Simulation summary

[r2SCAN] zinc-blende GaAs in F-43m, Be on Ga's site, charge -1 (remark: such values missed their lab check, which had only other elements; one k-point can split like atoms by about 0.3 eV): initial-state Ga 2p binding-energy shift from the perfect crystal (mean over 8 atoms 3.9 Å from the defect's centre) = -0.25 eV, initial-state Ga 2p binding-energy shift from the perfect crystal (mean over 3 atoms 4.0 Å from the defect's centre) = -0.25 eV
[r2SCAN] GaN, In–Be defect pair (In_Ga–Be_Ga), net charge -1 e (remark: such values missed their lab check, which had only other elements): initial-state Ga 2p binding-energy shift from the perfect crystal (one atom 2.8 Å from the defect's centre) = -0.47 eV, initial-state Ga 2p binding-energy shift from the perfect crystal (mean over 2 atoms 3.5 Å from the defect's centre) = -0.43 eV, initial-state Ga 2p binding-energy shift from the perfect crystal (mean over 4 atoms 4.1 Å from the defect's centre) = -0.42 eV, initial-state Ga 2p binding-energy shift from the perfect crystal (one atom 4.7 Å from the defect's centre) = -0.44 eV
[r2SCAN] monoclinic Ga₂O₃, Li–S defect pair (Liᵢ–S_O), q = +1, 3-fold coordinated O site, host O–Ga bond lengths 1.84–1.94 Å (remark: such values missed their lab check, which had only other elements): initial-state Ga 2p binding-energy shift from the perfect crystal (one atom 3.8 Å from the defect's centre) = 0.48 eV, initial-state Ga 2p binding-energy shift from the perfect crystal (one atom 3.9 Å from the defect's centre) = 0.43 eV